At the DFT-r2SCAN level, neutral H_i in Y4LaSe5 (No. 166) (30 atoms/cell) shows a density of states within about 0.4 eV of the Fermi energy of 0.462 states/eV per atom.
According to BEEF-vdW, Bi2In2CuAg (No. 22) has a density of states within about 0.4 eV of the Fermi energy of 0.382 states/eV per atom.
According to DFT-PBEsol, VOF (P41212) has a density of states within about 0.4 eV of the Fermi energy of 0.642 states/eV per atom, a spin polarization ratio near the Fermi energy of 99.98 % and a maximum atom-resolved spin moment of 1.585 Bohr magnetons.
According to rVV10, Cr_Ta in TaHfSe2Te2 (No. 8) (16.7% Cr doping) has a density of states within about 0.4 eV of the Fermi energy of 0.439 states/eV per atom, a spin polarization ratio near the Fermi energy of -0.10 %, a M_tot per cell of 2.725 Bohr magnetons and a maximum atom-resolved spin moment of 2.804 Bohr magnetons.
At the DFT-r2SCAN level, neutral C_Si (site 1 of 6) in NbSi3C4 (No. 6) (32 atoms/cell) shows a density of states within about 0.4 eV of the Fermi energy of 0.200 states/eV per atom.
At the HSE03 level, Ir substituting for Ru in Ti4RuAlN2 (P-6m2) (1 in 4) shows a density of states within about 0.4 eV of the Fermi energy of 0.450 states/eV per atom.
At the HISS level, Cd substituting for Ta in L12 TaIr3 (Pm-3m) (1 in 8) shows a density of states within about 0.4 eV of the Fermi energy of 0.249 states/eV per atom.
At the DFT-PBEsol level, CuMg7O8 (No. 123) (remark: doubtful: a missing or small moment may come from starting with too little spin, or none) shows a density of states within about 0.4 eV of the Fermi energy of 0.143 states/eV per atom.
At the OFR2 level, VRh3 (Pm-3m) shows a density of states within about 0.4 eV of the Fermi energy of 0.721 states/eV per atom.
At the DFT-r2SCAN level, IrHf2Si2 (No. 12) shows a density of states within about 0.4 eV of the Fermi energy of 0.325 states/eV per atom.
At the DFT-HSE06 level, W_Ti in Nb5Ta2TiC4 (No. 156) (1 of 4 replaced) shows a density of states within about 0.4 eV of the Fermi energy of 0.264 states/eV per atom.
At the DFT-PBEsol level, Al2Zn2Ca (No. 67) shows a density of states within about 0.4 eV of the Fermi energy of 0.345 states/eV per atom.